Relaxed structures from a DFT study of interstitial Cl in Zn4SeS3 (P-43m)

They can include metastable forms and reference structures, such as a clean host or a free molecule. Learned potentials proposed many of the starting structures, and made any amorphous part.

A periodic cell (ClS18Se6Zn24, charge -1), relaxed in r2SCAN with forces of up to 0.11 eV/Å left:
49
Lattice="-5.4591 -5.4591 5.4591 -5.4591 5.4591 5.4591 -5.4591 0 -10.9182" pbc="T T T"
Zn -6.931 1.357 -6.882
S -8.175 -2.75 -5.713
Se -10.893 -0.031 -5.464
Se -5.425 0.003 -5.505
S -8.205 2.724 -5.516
Zn -9.522 -4.098 -4.1
Zn -6.811 -1.373 -4.102
Zn -9.519 1.451 -4.099
Zn -12.3 4.058 -4.054
Zn -4.039 1.339 -4.001
S -11.146 -2.755 -2.763
Cl -8.176 -2.73 -2.75
S -10.928 2.711 -2.765
S -2.669 -0.029 -2.705
S -8.164 0.231 -2.742
Zn -12.312 1.348 -1.5
Zn -6.814 -4.079 -1.391
Zn -9.533 -1.384 -1.388
Zn -3.957 -1.417 -1.366
Zn -6.811 1.466 -1.395
Zn -9.512 3.96 -1.397
Se -10.918 0.009 -0.005
Se -5.454 -0.033 -0.031
S -8.148 2.711 0.028
S -8.17 -2.75 0.216
Zn -4.072 1.385 1.341
Zn -12.286 -1.485 1.35
Zn -6.818 -1.405 1.447
Zn -9.427 1.346 1.398
Zn -6.84 4.048 1.399
S -5.44 -2.757 2.714
S -10.868 -2.736 2.719
S -13.629 -0.246 2.71
S -2.757 -0.011 2.662
S -10.666 2.716 2.731
S -5.439 2.708 2.706
S -8.119 -0.007 2.758
Zn -6.834 -4.055 4.043
Zn -9.5 -1.388 4.015
Zn -4.063 -1.401 3.981
Zn -6.808 1.393 4.077
S -8.214 -2.752 5.392
Se -5.457 5.433 5.427
Se -10.892 -0.028 5.455
S -8.135 2.697 5.492
Zn -6.918 -1.423 6.794
Zn -9.512 1.392 6.846
S -8.209 -0.033 8.128
Zn -9.509 -1.406 9.48

A periodic cell (ClS18Se6Zn24, charge +1), relaxed in r2SCAN with forces of up to 0.11 eV/Å left:
49
Lattice="-5.4591 -5.4591 5.4591 -5.4591 5.4591 5.4591 -5.4591 0 -10.9182" pbc="T T T"
S -8.207 0.009 -8.139
Zn -7.049 1.343 -6.602
S -8.117 -2.68 -5.489
Se -5.417 0.025 -5.464
Se -10.926 0.002 -5.424
S -8.291 2.765 -5.329
Zn -6.796 -1.377 -4.039
Zn -9.576 1.383 -3.984
Cl -11.011 -3.661 -3.623
S -5.433 -2.707 -2.721
S -8.136 0.033 -2.73
S -2.713 0.004 -2.727
S -10.928 2.764 -2.725
S -11.283 -2.172 -2.178
Zn -6.805 -4.034 -1.395
Zn -4.039 -1.377 -1.394
Zn -12.289 1.442 -1.433
Zn -6.814 1.425 -1.372
Zn -9.515 4.053 -1.406
Zn -9.318 -1.257 -1.255
S -8.138 -2.735 0.022
Se -10.935 0.044 0.035
Se -5.445 -0.006 0.006
S -8.183 2.743 -0.007
Zn -14.46 0.953 0.963
Zn -9.478 -4.059 1.41
Zn -12.234 -1.464 1.443
Zn -6.862 -1.352 1.422
Zn -1.425 -1.387 1.418
Zn -9.489 1.443 1.422
Zn -4.046 1.384 1.389
Zn -6.853 4.068 1.399
S -8.193 0.027 2.745
S -5.471 2.682 2.689
S -10.853 -2.75 2.753
S -5.502 -2.682 2.757
S -13.546 -0.059 2.762
Zn -4.03 3.947 3.952
Zn -6.875 -4.029 4.059
Zn -9.51 -1.371 4.076
Zn -4.095 -1.402 4.072
Zn -6.861 1.411 4.082
Se -5.47 5.315 5.309
S -8.19 -2.694 5.488
Se -10.918 0.009 5.47
S -8.197 2.745 5.473
Zn -7.064 -1.151 6.838
Zn -9.608 1.493 6.843
S -8.322 0.141 8.234

A periodic cell (ClS18Se6Zn24, atomic moments summing to 0.7 μB), relaxed in r2SCAN:
49
Lattice="-5.4591 -5.4591 5.4591 -5.4591 5.4591 5.4591 -5.4591 0 -10.9182" pbc="T T T"
Zn -6.839 -1.373 -9.526
S -8.19 -0.013 -8.15
Zn -6.95 1.439 -6.73
S -8.132 -2.704 -5.489
Se -5.451 0.026 -5.476
Se -10.922 -0.021 -5.415
S -8.291 2.719 -5.322
Zn -9.116 -4.524 -4.512
Zn -6.836 -1.373 -4.049
Zn -9.58 1.376 -3.977
Cl -11.022 -3.729 -3.645
S -5.457 -2.658 -2.682
S -8.161 0.023 -2.706
S -2.706 0.006 -2.733
S -10.93 2.757 -2.71
S -11.44 -1.946 -1.974
Zn -6.853 -4.033 -1.416
Zn -4.028 -1.359 -1.381
Zn -12.286 1.409 -1.412
Zn -6.833 1.422 -1.38
Zn -9.519 4.067 -1.403
Zn -9.41 -1.224 -1.222
S -8.17 -2.723 0.021
Se -5.457 -0.004 -0.003
S -8.168 2.762 0.004
Se -10.899 0.162 0.169
Zn -9.497 -4.076 1.399
Zn -12.241 -1.459 1.409
Zn -6.873 -1.354 1.417
Zn -4.01 1.346 1.363
Zn -6.824 4.069 1.406
Zn -9.461 1.521 1.502
S -5.449 2.634 2.65
S -10.861 -2.753 2.748
S -5.502 -2.68 2.748
S -13.563 -0.07 2.737
S -8.179 0.033 2.763
Zn -3.958 3.894 3.89
Zn -6.827 -4.061 4.079
Zn -9.507 -1.384 4.077
Zn -4.078 -1.406 4.072
Zn -6.83 1.408 4.099
Se -5.444 5.191 5.187
S -8.179 -2.715 5.464
Se -10.925 0.025 5.452
S -8.185 2.751 5.46
Zn -9.596 1.504 6.833
Zn -6.972 -1.269 6.897
S -8.307 0.152 8.181

A periodic cell (ClS18Se6Zn24, charge +1), relaxed in r2SCAN with forces of up to 0.29 eV/Å left:
49
Lattice="-5.4591 -5.4591 5.4591 -5.4591 5.4591 5.4591 -5.4591 0 -10.9182" pbc="T T T"
Zn -6.945 1.43 -7.004
Cl -5.992 -0.527 -5.749
S -8.283 -2.861 -5.471
S -8.188 2.662 -5.516
Se -10.944 5.34 -5.422
Zn -9.585 -4.162 -4.069
Zn -9.578 1.4 -4.138
Zn -7.076 -1.618 -3.947
Zn -4.166 1.27 -3.303
S -10.958 -2.737 -2.817
S -8.185 0.065 -2.826
S -10.939 2.674 -2.745
S -2.689 -0.158 -2.457
S -5.589 2.79 -2.524
Zn -9.561 -1.311 -1.566
Zn -9.449 3.991 -1.522
Zn -12.332 1.341 -1.404
Zn -6.977 1.376 -1.302
Zn -4.129 -1.53 -1.247
S -7.938 -2.493 -0.307
Se -9.511 -4.101 -0.128
Se -10.914 -0.067 -0.033
Se -5.539 -0.039 0.03
S -8.282 2.749 0.037
Zn -12.295 -1.502 1.312
Zn -9.544 1.333 1.369
Zn -4.139 1.376 1.407
Zn -6.933 4.043 1.434
Zn -6.868 -1.399 1.529
S -13.603 -0.076 2.616
S -2.802 -0.045 2.69
S -10.879 2.724 2.66
S -5.526 2.693 2.732
S -5.516 -2.778 2.795
S -8.264 -0.033 2.764
Zn -12.215 1.309 3.918
Zn -4.096 4.005 4.039
Zn -4.082 -1.434 4.076
Zn -6.908 1.373 4.07
Zn -6.839 -4.083 4.205
Zn -9.562 -1.353 4.189
Se -5.496 -0.032 5.433
S -8.251 -2.759 5.491
Se -11.008 0.013 5.534
S -8.241 2.616 5.534
Zn -6.913 -1.398 6.825
Zn -9.578 1.349 6.944
Zn -6.92 3.99 6.879
S -8.22 -0.051 8.209

A periodic cell (ClS18Se6Zn24, charge +1), relaxed in r2SCAN with forces of up to 0.12 eV/Å left:
49
Lattice="-5.4591 -5.4591 5.4591 -5.4591 5.4591 5.4591 -5.4591 0 -10.9182" pbc="T T T"
Zn -6.93 1.375 -6.894
Zn -9.515 -1.353 -6.828
S -8.347 2.706 -5.601
S -8.203 -2.727 -5.468
Se -5.508 -0.031 -5.505
Zn -9.529 -4.04 -4.06
Zn -6.893 -1.415 -4.069
Zn -9.579 1.412 -4.08
Zn -12.24 -1.379 -3.968
S -5.878 2.236 -3.242
S -8.352 -0.117 -2.781
S -10.934 -2.778 -2.687
S -5.466 -2.69 -2.73
S -13.607 0.049 -2.714
S -2.716 0.01 -2.733
S -10.936 2.748 -2.746
Zn -6.839 -4.03 -1.424
Zn -9.589 -1.464 -1.358
Zn -4.067 -1.367 -1.408
Zn -7.104 1.171 -1.379
Zn -12.286 1.427 -1.368
Zn -9.528 4.051 -1.441
S -8.165 -2.71 0.004
Se -10.923 -0.014 0.038
Se -5.469 0.046 -0.041
S -8.219 2.725 -0.021
Zn -12.566 -1.348 1.157
Zn -9.398 -4.181 1.265
Zn -6.819 -1.37 1.395
Zn -1.391 -1.35 1.389
Zn -9.554 1.436 1.426
Zn -4.076 1.438 1.377
Zn -6.868 4.087 1.354
S -13.658 0.013 2.717
S -2.775 0.002 2.688
S -8.083 0.128 2.705
S -5.45 2.802 2.654
S -5.459 -2.656 2.764
Cl -10.991 -1.76 3.668
Zn -6.838 -4.029 4.038
Zn -6.775 1.53 4.047
Zn -8.966 -0.9 4.51
Se -5.464 -5.419 5.448
Se -5.499 0.023 5.448
S -8.164 2.794 5.438
S -8.089 -2.712 5.534
Se -10.877 0.221 5.627
Zn -9.401 1.575 6.979
Zn -9.577 -1.31 9.439

A periodic cell (ClS18Se6Zn24, atomic moments summing to 0.7 μB), relaxed in r2SCAN with forces of up to 0.10 eV/Å left:
49
Lattice="-5.4591 -5.4591 5.4591 -5.4591 5.4591 5.4591 -5.4591 0 -10.9182" pbc="T T T"
Se -5.472 0 -10.891
Zn -6.475 -1.009 -8.992
S -8.163 0.228 -8.004
Zn -6.784 1.58 -6.751
Zn -9.513 3.994 -6.774
S -8.232 -2.694 -5.536
Se -5.421 0.049 -5.461
S -8.17 2.778 -5.35
Zn -6.942 -1.332 -4.177
Zn -9.486 -4.023 -4.088
Zn -12.313 -1.365 -4.062
Zn -9.52 1.432 -4.022
S -5.588 -2.712 -2.939
S -10.882 -2.684 -2.76
S -2.688 0.066 -2.793
S -8.17 0.026 -2.736
S -13.652 -0.09 -2.637
S -10.73 2.755 -2.537
Zn -4.154 -1.308 -1.685
Zn -6.813 -4.02 -1.46
Zn -9.496 -1.365 -1.425
Zn -12.32 1.426 -1.407
Zn -6.796 1.373 -1.388
Zn -9.353 4.103 -1.269
S -8.181 -2.749 -0.088
Se -10.925 -0.013 -0.029
Se -5.366 -0.044 -0.02
S -8.114 2.674 0.054
Zn -6.805 -1.506 1.275
Zn -9.495 -3.998 1.38
Zn -12.28 -1.35 1.45
Zn -9.523 1.362 1.379
Zn -3.999 1.406 1.378
Zn -6.843 4.029 1.422
S -8.16 -0.158 2.548
S -10.897 -2.72 2.739
S -13.632 0.036 2.731
S -5.385 2.733 2.701
S -5.549 -2.744 2.797
Zn -6.76 1.274 3.819
Zn -9.482 -1.376 4.029
Zn -4.093 -1.34 4.026
Zn -6.925 -4.047 4.121
S -8.673 2.237 4.483
Se -10.964 -0.045 5.439
S -8.189 -2.684 5.473
Se -5.481 0.067 5.47
Cl -8.075 2.91 6.852
Zn -9.722 1.178 7.079

A periodic cell (ClS18Se6Zn24, atomic moments summing to 0.7 μB), relaxed in r2SCAN with forces of up to 0.12 eV/Å left:
49
Lattice="-5.4591 -5.4591 5.4591 -5.4591 5.4591 5.4591 -5.4591 0 -10.9182" pbc="T T T"
S -8.198 -0.168 -8.055
Zn -9.57 -1.565 -6.794
Zn -6.885 1.368 -6.848
Se -5.465 -0.045 -5.483
S -8.227 2.72 -5.508
S -8.19 -2.747 -5.366
Se -10.922 -0.035 -5.436
Zn -9.511 1.39 -4.085
Zn -9.529 -4.091 -4.039
Zn -6.862 -1.382 -4.029
Zn -12.085 -1.201 -3.702
S -2.74 -0.14 -2.864
S -5.531 2.672 -2.879
S -10.913 2.723 -2.761
S -5.475 -2.738 -2.73
S -8.193 0 -2.723
S -10.821 -2.776 -2.607
S -13.642 0.104 -2.586
Zn -9.527 4.08 -1.475
Zn -4.039 -1.439 -1.425
Zn -6.847 1.402 -1.441
Zn -9.434 -1.41 -1.332
Zn -12.298 1.494 -1.339
S -8.194 2.743 -0.122
S -8.128 -2.782 0.013
Se -10.912 0.005 -0.031
Se -5.416 0.014 -0.048
Se -0.052 0.013 0.007
Zn -12.354 -1.398 1.313
Zn -9.56 1.514 1.284
Zn -6.826 3.941 1.311
Zn -9.507 -4.108 1.351
Zn -6.824 -1.413 1.381
Zn -4.367 1.049 1.815
S -8.212 0.129 2.514
S -5.319 -2.793 2.554
S -13.622 -0.014 2.702
S -5.645 2.671 2.871
Zn -9.617 -1.345 3.708
Zn -6.754 -4.265 3.771
Zn -4.124 4.043 4.045
Zn -12.27 1.334 4.074
Zn -7.002 1.292 4.115
S -7.715 -2.342 4.358
Se -10.839 -0.117 5.4
S -8.199 2.718 5.452
Cl -8.411 -2.672 6.769
Zn -9.423 1.298 6.776
Zn -6.883 4.03 6.851

A periodic cell (ClS18Se6Zn24, charge -1), relaxed in r2SCAN with forces of up to 0.15 eV/Å left:
49
Lattice="-5.4591 -5.4591 5.4591 -5.4591 5.4591 5.4591 -5.4591 0 -10.9182" pbc="T T T"
Se -5.49 -0.031 -10.842
Zn -6.613 -1.112 -9.016
S -8.211 0.179 -7.999
Zn -6.817 1.563 -6.763
Zn -9.514 4.001 -6.753
S -8.298 -2.71 -5.533
Se -5.479 0.067 -5.439
S -8.168 2.784 -5.33
Zn -7.138 -1.218 -4.192
Zn -9.513 -4.041 -4.041
Zn -12.293 -1.369 -4.035
Zn -9.579 1.5 -4
S -5.851 -2.553 -2.969
S -2.684 0.121 -2.823
S -10.88 -2.668 -2.709
S -8.273 0.117 -2.685
S -5.447 2.737 -2.67
S -13.574 -0.102 -2.557
S -10.794 2.775 -2.495
Zn -4.215 -1.282 -1.774
Zn -6.803 -4.016 -1.494
Zn -9.526 -1.315 -1.335
Zn -12.268 1.402 -1.28
Zn -6.832 1.396 -1.335
Zn -9.401 4.104 -1.226
S -8.201 -2.791 -0.115
Se -5.353 -0.063 -0.042
S -8.109 2.728 0.09
Se -10.828 0.078 0.156
Zn -6.686 -1.683 1.211
Zn -9.525 -3.967 1.386
Zn -4.003 1.395 1.371
Zn -6.782 4.1 1.407
Zn -12.261 -1.341 1.475
Zn -9.366 1.508 1.716
S -7.974 -0.409 2.518
S -5.335 2.759 2.684
S -5.453 -2.836 2.8
S -13.659 0.003 2.758
Zn -6.743 1.227 3.743
S -8.728 2.185 3.819
Zn -9.397 -1.386 4.019
Zn -4.152 -1.355 4.047
Zn -6.894 -4.072 4.121
Se -10.845 0.02 5.421
S -8.146 -2.714 5.502
Se -5.501 0.095 5.485
Cl -8.037 2.811 6.536
Zn -9.556 1.175 7.096

A periodic cell (ClS18Se6Zn24, charge +1), relaxed in r2SCAN with forces of up to 0.24 eV/Å left:
49
Lattice="-5.4591 -5.4591 5.4591 -5.4591 5.4591 5.4591 -5.4591 0 -10.9182" pbc="T T T"
S -8.047 0.013 -8.227
Zn -9.386 -1.276 -6.826
Zn -6.775 1.38 -6.821
S -8.153 2.669 -5.453
S -8.172 -2.73 -5.444
Se -10.878 -0.01 -5.415
Se -5.415 -0.049 -5.437
Cl -10.41 5.181 -4.936
Zn -6.82 -1.438 -4.034
Zn -9.474 1.375 -4.023
Zn -12.275 -1.302 -3.923
Zn -9.289 -3.944 -3.839
S -2.944 -0.365 -3.01
S -10.873 -2.732 -2.698
S -8.157 -0.059 -2.736
S -10.917 2.65 -2.696
S -13.678 0 -2.603
Zn -6.799 1.327 -1.474
Zn -4.137 -1.629 -1.391
Zn -9.473 -1.403 -1.362
Se -1.367 -0.15 -1.428
Zn -9.518 3.993 -1.389
Zn -6.844 -4.116 -1.311
Zn -12.294 1.372 -1.321
Se -5.36 -0.022 -0.091
S -8.194 2.568 -0.095
S -8.134 -2.721 0.033
Se -10.917 -0.063 0.02
Zn -6.818 -1.294 1.334
Zn -3.963 1.312 1.342
Zn -6.807 3.806 1.256
Zn -9.521 -4.008 1.359
Zn -12.316 -1.435 1.418
Zn -9.518 1.336 1.387
S -10.872 -2.734 2.738
S -5.295 -2.498 2.656
S -8.171 -0.017 2.726
S -10.973 2.585 2.714
S -5.411 2.563 2.684
S -13.576 -0.061 2.837
Zn -4.045 3.916 3.994
Zn -6.731 -3.315 4.149
Zn -9.558 -1.32 4.061
Zn -6.829 1.327 4.072
Se -10.934 -0.03 5.548
S -8.194 2.592 5.492
S -8.228 -2.525 5.591
Zn -9.525 1.332 6.943
Zn -6.899 3.915 6.895

A periodic cell (ClS36Se12Zn48, charge +1), relaxed in r2SCAN:
97
Lattice="5.4591 10.9182 5.4591 5.4591 5.4591 -10.9182 -5.4591 10.9182 -5.4591" pbc="T T T"
Se 0.043 16.353 -16.326
S 2.725 10.911 -13.619
Zn 1.39 14.967 -12.324
Cl 4.995 15.888 -11.151
S 2.747 8.203 -10.875
S 2.646 13.563 -10.911
Se 0.004 16.369 -10.923
S 2.775 19.067 -10.925
Zn 4.082 9.537 -9.493
Zn 1.329 12.282 -9.469
Zn -1.412 14.978 -9.529
Zn 1.399 17.762 -9.534
Zn 4.084 20.403 -9.535
Zn 3.866 14.78 -9.382
Zn 6.785 17.699 -8.76
S 2.747 5.451 -8.198
S 5.481 8.184 -8.193
S 2.725 10.916 -8.182
S 5.472 13.648 -8.169
S -0.029 13.659 -8.172
S 2.732 16.384 -8.175
S 2.75 21.802 -8.194
S 5.467 24.539 -8.182
S 5.351 19.194 -7.955
S 8.28 16.267 -7.943
Zn 4.079 6.844 -6.884
Zn 1.392 9.51 -6.872
Zn 6.899 9.492 -6.89
Zn -1.424 12.316 -6.858
Zn 4.068 12.286 -6.854
Zn 1.376 14.98 -6.857
Zn 1.376 20.445 -6.875
Zn 4.038 23.234 -6.86
Zn 6.85 14.884 -6.723
Zn 3.97 17.761 -6.733
Zn 9.597 17.802 -6.741
Zn 6.878 20.506 -6.735
S 2.733 8.167 -5.502
Se -0.015 10.906 -5.481
Se 5.502 10.891 -5.499
S -2.749 13.652 -5.475
S 2.741 13.653 -5.487
Se -0.022 16.412 -5.496
S 8.247 13.588 -5.432
Se 5.467 16.385 -5.441
S 2.663 19.142 -5.435
Se 5.398 21.846 -5.411
Zn 1.403 6.85 -4.104
Zn -1.406 9.508 -4.081
Zn 4.093 9.483 -4.146
Zn 1.411 12.306 -4.127
Zn 6.913 12.253 -4.095
Zn -1.414 14.999 -4.129
Zn 4.058 14.975 -4.083
Zn 1.33 17.824 -4.083
Zn -4.034 12.32 -4.048
Zn 9.537 14.955 -4.042
Zn 6.873 17.781 -4.034
Zn 4.024 20.421 -4.034
S 0.004 8.174 -2.762
S 5.464 8.19 -2.758
S 2.781 10.903 -2.836
S 0.008 13.683 -2.834
S 5.552 13.66 -2.845
S 2.744 16.466 -2.845
S 0.003 2.721 -2.705
S 2.72 5.472 -2.749
S -2.722 10.906 -2.737
S -2.71 16.374 -2.749
S -0.032 19.123 -2.724
S 5.456 19.108 -2.736
S 2.706 21.833 -2.719
Zn 4.222 12.28 -1.575
Zn 1.379 15.121 -1.572
Zn 1.5 9.478 -1.519
Zn -1.412 12.401 -1.512
Zn 1.408 4.086 -1.4
Zn -1.381 6.865 -1.382
Zn 4.041 6.888 -1.43
Zn 6.865 14.971 -1.428
Zn -1.376 17.741 -1.408
Zn 4.044 17.786 -1.424
Zn 1.386 20.425 -1.401
S 3.03 13.935 -0.336
Se 1.447 12.349 -0.144
Se 0.013 5.473 0.015
S 2.713 8.234 0.003
Se 5.446 10.939 -0.001
S 8.173 13.651 -0.006
Se 0.032 16.343 0.001
Se 5.455 16.376 -0.034
S 2.723 19.093 -0.007
Zn 1.414 6.865 1.407
Zn 4.046 9.555 1.4
Zn 6.867 12.32 1.405
Zn 1.412 17.768 1.404
Zn 4.122 15.033 1.482

A periodic cell (ClS36Se12Zn48, charge +1), relaxed in r2SCAN:
97
Lattice="5.4591 10.9182 5.4591 5.4591 5.4591 -10.9182 -5.4591 10.9182 -5.4591" pbc="T T T"
S 2.738 10.915 -13.632
S 0.019 13.644 -13.63
Zn 1.419 14.979 -12.325
Zn 4.08 23.231 -12.294
Se 0.03 10.888 -10.888
Se 5.457 10.911 -10.882
S -2.709 13.65 -10.894
S 2.762 13.669 -10.904
Se 0.011 16.356 -10.915
S 2.731 19.095 -10.937
Se 5.459 21.834 -10.897
Zn 4.097 9.338 -9.675
Zn 1.361 12.412 -9.559
Zn 4.054 15.106 -9.587
Zn 6.848 12.324 -9.495
Zn -1.395 14.985 -9.5
Zn 1.376 17.793 -9.543
Zn 4.043 20.436 -9.526
Zn 6.872 23.232 -9.503
S 2.457 10.582 -8.471
S 5.587 13.9 -8.272
S 5.473 8.087 -8.232
S -2.717 10.911 -8.183
S 8.154 10.935 -8.152
S 0.016 13.668 -8.158
S 2.719 16.423 -8.199
S 5.451 19.106 -8.205
S 2.819 21.84 -8.096
Zn 6.879 9.425 -6.953
Zn 4.062 6.802 -6.861
Se 4.033 10.784 -6.893
Zn -1.383 12.3 -6.852
Zn 1.331 15.106 -6.866
Zn 4.059 17.806 -6.858
Zn 1.39 20.435 -6.874
Zn 6.856 20.422 -6.881
Zn 1.261 9.331 -6.832
Zn 4.141 13.09 -6.787
Zn 6.971 15.104 -6.821
Zn 4.128 23.254 -6.787
S 8.169 19.001 -5.555
Se 0.046 10.908 -5.476
S -2.721 13.627 -5.455
Se 5.459 16.397 -5.459
S 2.71 19.103 -5.468
S 2.695 8.084 -5.447
S -2.732 8.201 -5.436
S 8.208 13.664 -5.448
Se -0.059 16.428 -5.427
S 2.654 13.899 -5.34
Cl 5.947 10.692 -4.965
Zn -1.362 9.515 -4.064
Zn -4.022 12.243 -4.09
Zn 1.428 12.326 -4.086
Zn -1.43 14.98 -4.054
Zn 6.867 17.761 -4.053
Zn 4.035 20.419 -4.065
Zn 1.374 6.783 -4.027
Zn 3.968 9.425 -4.038
Zn 9.559 14.986 -4.045
Zn 1.4 17.783 -4.049
Zn 7.064 12.463 -3.852
Zn 4.097 15.104 -3.946
S 2.768 10.937 -2.767
S -0.002 13.652 -2.758
S 5.366 19.003 -2.753
S 0.029 2.739 -2.73
S 2.731 5.435 -2.705
S 0.008 8.17 -2.727
S 5.44 8.175 -2.727
S -2.699 10.892 -2.734
S 5.47 13.668 -2.708
S 2.675 16.394 -2.673
S 8.185 16.355 -2.732
S -0.009 19.097 -2.727
Zn 1.409 4.053 -1.369
Zn -1.384 6.847 -1.384
Zn 4.024 6.87 -1.401
Zn 1.406 9.522 -1.431
Zn -1.401 12.33 -1.436
Zn 4.081 12.314 -1.379
Zn 1.368 14.948 -1.38
Zn 6.874 14.986 -1.355
Zn 4 17.748 -1.352
Zn 1.406 20.414 -1.416
Se 0.033 10.97 -0.059
S 2.706 8.193 -0.007
Se 5.478 10.917 0
S 2.736 13.643 -0.004
Se 5.433 16.354 0.011
Se 0.012 21.812 -0.025
Zn 4.077 9.49 1.369
Zn 1.409 12.328 1.399
Zn 6.877 12.313 1.412
Zn 4.05 14.96 1.416
S 2.784 10.935 2.675
Zn 4.11 12.286 3.997

A periodic cell (ClS18Se6Zn24, atomic moments summing to 0.7 μB), relaxed in r2SCAN:
49
Lattice="-5.4591 -5.4591 5.4591 -5.4591 5.4591 5.4591 -5.4591 0 -10.9182" pbc="T T T"
Se -5.491 -0.01 -10.879
Zn -6.521 -1.06 -9.009
S -8.19 0.174 -8.028
Zn -6.812 1.549 -6.77
Zn -9.524 3.975 -6.736
S -8.258 -2.706 -5.519
Se -5.435 0.056 -5.456
S -8.169 2.753 -5.338
Zn -6.971 -1.32 -4.181
Zn -9.507 -4.043 -4.06
Zn -12.331 -1.362 -4.036
Zn -9.541 1.442 -4.007
S -5.602 -2.684 -2.949
S -2.68 0.111 -2.829
S -10.898 -2.689 -2.746
S -8.187 0.038 -2.73
S -13.649 -0.111 -2.573
S -10.731 2.764 -2.505
Zn -4.156 -1.24 -1.719
Zn -6.794 -4.021 -1.471
Zn -9.504 -1.363 -1.422
Zn -12.308 1.424 -1.369
Zn -6.81 1.388 -1.382
Zn -9.353 4.114 -1.25
S -8.176 -2.751 -0.109
Se -10.911 -0.011 -0.004
Se -5.366 -0.034 -0.029
S -8.105 2.693 0.072
Zn -6.791 -1.523 1.25
Zn -9.51 -3.963 1.361
Zn -12.282 -1.356 1.449
Zn -9.509 1.38 1.409
Zn -3.999 1.411 1.372
Zn -6.812 4.062 1.412
S -8.143 -0.184 2.53
S -13.627 0.026 2.742
S -5.369 2.744 2.693
S -10.903 -2.713 2.751
S -5.525 -2.728 2.798
Zn -6.761 1.276 3.78
Zn -9.467 -1.377 4.027
Zn -6.912 -4.042 4.114
Zn -4.12 -1.33 4.069
S -8.677 2.289 4.351
Se -10.91 -0.008 5.443
S -8.179 -2.686 5.474
Se -5.517 0.084 5.483
Cl -7.959 2.726 6.745
Zn -9.7 1.17 7.149

A periodic cell (ClS18Se6Zn24, atomic moments summing to 0.7 μB), relaxed in r2SCAN:
49
Lattice="-5.4591 -5.4591 5.4591 -5.4591 5.4591 5.4591 -5.4591 0 -10.9182" pbc="T T T"
Zn -6.816 -1.371 -9.46
S -8.151 0.023 -8.167
Zn -6.779 1.424 -6.905
Zn -9.324 -1.341 -6.682
Se -5.455 -0.04 -5.454
S -8.165 2.702 -5.549
S -8.092 -2.781 -5.37
Se -10.878 0.045 -5.439
Zn -9.509 -4.102 -4.06
Zn -9.491 1.476 -4.078
Zn -6.812 -1.419 -4.013
Zn -4.235 1.149 -3.771
S -11.038 -2.709 -2.932
S -8.124 0.099 -2.801
S -13.624 0.012 -2.721
S -10.893 2.73 -2.699
S -5.505 2.719 -2.657
S -2.741 -0.153 -2.556
Zn -9.612 -1.242 -1.706
Zn -14.954 -1.382 -1.42
Zn -12.263 1.373 -1.374
Zn -9.466 4.065 -1.411
Zn -4.066 -1.524 -1.254
Zn -6.889 1.409 -1.325
S -8.693 -3.16 -1.031
Se -10.827 -0.044 -0.016
S -8.171 2.757 0.028
Se -5.48 -0.032 0.051
Cl -7.868 -2.828 1.346
Zn -12.25 -1.52 1.28
Zn -9.459 1.399 1.383
Zn -4.042 1.404 1.403
Zn -6.863 4.082 1.436
Zn -6.521 -1.067 1.922
S -13.608 -0.184 2.559
S -10.834 2.716 2.716
S -5.438 2.746 2.727
S -8.198 0.15 2.902
S -5.24 -2.687 2.981
Zn -12.246 1.275 3.815
Zn -6.846 -4.054 4.067
Zn -9.573 -1.354 4.098
Zn -6.811 1.518 4.164
S -8.234 -2.73 5.411
Se -10.968 0.074 5.498
Se -5.454 5.431 5.452
S -8.161 2.724 5.6
Zn -6.944 -1.344 6.746
Zn -9.531 1.424 6.942

A periodic cell (ClS18Se6Zn24, charge -1), relaxed in r2SCAN:
49
Lattice="-5.4591 -5.4591 5.4591 -5.4591 5.4591 5.4591 -5.4591 0 -10.9182" pbc="T T T"
Zn -6.859 1.361 -6.952
Zn -9.529 3.983 -6.782
Se -5.444 -0.065 -5.579
S -8.307 -2.842 -5.535
S -8.09 2.705 -5.524
Se -10.953 0.029 -5.422
Zn -6.725 -1.697 -4.298
Zn -9.22 1.169 -4.167
Zn -4.147 1.397 -4.101
Zn -9.555 -4.076 -4.021
S -7.978 -0.437 -2.942
Cl -12.005 2.758 -2.945
S -10.947 -2.746 -2.758
S -2.796 0.144 -2.65
S -5.497 2.713 -2.728
S -9.301 2.161 -2.188
Zn -9.459 -1.426 -1.506
Zn -4.249 -1.292 -1.507
Zn -7.199 1.514 -1.528
Zn -6.822 -4.011 -1.389
Zn -12.487 1.173 -1.331
Zn -9.188 4.16 -1.254
Se -5.635 0.096 -0.087
S -8.22 -2.756 -0.005
Se -10.851 -0.023 -0.042
Se -0.045 -0.009 0.012
S -7.997 2.905 0.401
Zn -1.863 -1.119 1.106
Zn -4.249 1.488 1.333
Zn -12.276 -1.398 1.382
Zn -6.881 -1.391 1.353
Zn -9.403 1.397 1.383
Zn -6.775 4.251 1.681
S -5.478 -2.708 2.699
S -13.553 0.091 2.687
S -2.935 0.134 2.695
S -10.869 2.638 2.67
S -8.191 -0.063 2.759
S -5.483 2.741 2.844
Zn -4.12 -1.381 4.048
Zn -6.861 -3.978 4.089
Zn -9.59 -1.409 4.06
Zn -6.926 1.402 4.079
S -8.399 2.774 5.272
S -8.238 -2.704 5.471
Se -10.924 0.023 5.499
Zn -6.885 -1.412 6.864
Zn -9.505 1.436 6.85
S -8.306 -0.115 8.165
